Calculated properties

| Compound | Space group | System | Functional | Remark | Result |
|---|---|---|---|---|---|
| perovskite SrTiO3 with 2 Sc for Ti and 1 O vacancy in 8 formula units | - | lowest arrangement found, stress-free, space group P1, pseudocubic axes a ≤ b ≤ c | PBEsol | not checked against measurements; the cell is polar, so this may be a frozen ferroelectric's response; omits the quantum motion that keeps real SrTiO3 non-polar; includes local shifts around the defects | ionic polarization from formal charges 7.9 μC/cm² |
| polar Pca2₁ phase of ZrO2 with 6.25 cat.% Ca and 6.25 cat.% W | - | no applied stress, one SQS realization with cell contents Zr28Ca2W2O64 | r2SCAN+rVV10 | - | effective coordination number of Ca 6.7; mean bond length of Ca 2.300 Å; effective coordination number of Zr 6.6; mean bond length of Zr 2.142 Å; effective coordination number of W 6.2; mean bond length of W 1.968 Å |
| neutral Cs atom interacting with a neutral Pb atom in vacuum | - | vs. Ecm, classical scattering on the repulsive part of V(r), lowest state found | scalar-relativistic r2SCAN | not checked against measurements | momentum-transfer cross section (at 100 eV) 6.54 Å²; momentum-transfer cross section (at 300 eV) 4.15 Å²; momentum-transfer cross section (at 1000 eV) 2.39 Å²; momentum-transfer cross section (at 3000 eV) 1.33 Å² |
| Nb4AlC3 | P63/mmc | r2SCAN structure | HSE06 + Boltzmann transport with a constant relaxation time | the same calculation in r2SCAN missed its lab check on Hall coefficients for a constant mean free path; so anisotropic that a polycrystal's value can lie far from the mean | ordinary weak-field Hall coefficient at 295 K (negative if electron-like) (field along a) -7.70 ×10⁻¹⁰ m³/C; ordinary weak-field Hall coefficient at 295 K (negative if electron-like) (field along c) -3.61 ×10⁻¹⁰ m³/C; ordinary weak-field Hall coefficient at 295 K (negative if electron-like) (averaged over directions) -6.34 ×10⁻¹⁰ m³/C |
| amorphous In-Zn-O with In:Zn = 1:2 | - | O atom (bonded to 1 In and 3 Zn at 1.96 to 2.11 Å), non-defective cell, melt-quench realization 1 | r2SCAN | such values missed their lab check; a learned potential made the glass | quadrupole coupling C_Q of ¹⁷O -1.76 MHz; field-gradient asymmetry η 0.66 |
| InGaZnO4 | P2/m, monoclinic | point defect Cr_Ga, Ga and Zn ordered in rows, charge 0, spin 3/2, about Cs symmetry, nucleus: Cr with 5 O at 1.90 to 2.04 Å, part of the defect and with the most spin | HSE06 | transition-metal guests' couplings missed their lab check; the orbital term is left out, and may be large | principal ⁵³Cr hyperfine value (smallest in size) 26.7 MHz; principal ⁵³Cr hyperfine value (middle in size) 27.2 MHz; principal ⁵³Cr hyperfine value (largest in size) 32.8 MHz; core-polarization part of the isotropic ⁵³Cr hyperfine coupling 53.4 MHz |
| gaseous NiH(dmap) | - | name: (1-dimethylamino-2-propoxo)hydridonickel | ωB97X-D3(BJ) | - | zero-point energy 4.901 eV |
| α-AlF3(11-20) slab | - | reaction Al* + 3 F* + H2(g) → Al vacancy + AlHF2(g) + HF(g) at a top Al atom (originally bonded to 5 F), periodic surface cell, 1.39 nm² in area | r2SCAN+rVV10 | this method missed its lab check on which materials etch | overall reaction energy per atom removed 5.90 eV |
| ZrO2 | Pca21, orthorhombic | point defect As_O, lattice site of multiplicity 4 and Wyckoff letter a, bonded to 3 Zr and 1 O, bond lengths averaging 2.23 Å | r2SCAN with HSE06 band edges | a charge may not be stable; such peaks were too low in GaN; this method missed its lab check on levels | emission peak if radiative (hole capture at charge -1) 2.42 eV |
| the reaction HCO* → CO* + H* on Co/Si-terminated CoSi(100) | - | - | optB88-vdW//rev-vdW-DF2 | the same calculation in rev-vdW-DF2 missed its lab check; the saddle is mainly another motion than the bond's breaking | activation barrier from the adsorbed reactant 0.47 eV |
| MoOCl4 on clean β-Mo2N(001) | - | 0.69 intact molecules per nm² | r2SCAN+rVV10 | the surface is metastable, as it has a lower form | shortest bond from adsorbate Mo to surface Mo 2.91 Å; shortest bond from adsorbate Cl to surface Mo 2.42 Å; shortest bond from adsorbate O to surface Mo 2.01 Å; largest change in Mo-Cl bond length on adsorption 0.310 Å; largest change in Mo-O bond length on adsorption 0.143 Å |
| surface reaction CH2CHCHCH2(ads) + O(ads) → CH2CHCCH2(ads) + OH(ads) on Rh(211) | - | - | harmonic transition-state theory on r2SCAN+rVV10//rev-vdW-DF2 | the same calculation in rev-vdW-DF2 missed its lab check on barriers; the slab's lower magnetic state isn't used | log10 of the forward rate constant in s⁻¹ (200 °C, per site at unit coverages) -4.8; log10 of the forward rate constant in s⁻¹ (300 °C, per site at unit coverages) -1.9; log10 of the forward rate constant in s⁻¹ (400 °C, per site at unit coverages) 0.2; log10 of the backward rate constant in s⁻¹ (300 °C, per site at unit coverages) 0.9 |
| Ag at the Σ5 (210)[001] symmetric tilt grain boundary in fcc Ir | - | one solute atom per 0.83 nm² | r2SCAN | only its sign was checked against measurements; the fracture surfaces are metastable | Rice-Wang change in the work of separation per solute atom (negative if embrittling) (solute at its most stable site on either fracture surface) -1.39 eV; change in the work of separation per area (solute at its most stable site on either fracture surface) -0.27 J/m² |
| methyl-terminated amorphous SiO2 with residual OH (2.8 Si-CH3 and 1.4 OH per nm²), a model of SiOCH | - | reaction O-H* + MoCp2H2 → O-MoH2(C5H5)* + CpH (MoCp2H2 = bis(cyclopentadienyl)dihydridomolybdenum), in-plane cell area 1.45 nm², pressure of the gas 10 Pa | transition-state theory on optB88-vdW//r2SCAN+rVV10 | not checked against measurements; one patch of a glass that a learned potential made; the slab may have a lower form | Arrhenius activation energy of desorption of the gaseous product (250 °C) 1.30 eV; log10 of the rate constant of desorption of the gaseous product in s⁻¹ (250 °C) 6.5 |
| a regular Si-Si bond with added S near the interface of SiO2 on Si(001) (model 2) | - | 1.9 Å into the Si from interface 1 | HISS | one site in one model; the passivant doesn't stay bonded at the defect; the defect moves or rebonds away from this site; not checked against measurements | passivation reaction energy (negative if exothermic) exchanging atoms with orthorhombic S8 (Fermi level at mid-gap of Si) -0.57 eV; passivation reaction energy (negative if exothermic) from H2S, releasing H2 (Fermi level at mid-gap of Si) -0.07 eV |
| gas-phase reaction AlHMe2 + HF → AlHMeF + CH4 | - | - | CCSD(T)//PBE0-D3(BJ) | - | reaction enthalpy at 298 K -195.2 kJ/mol |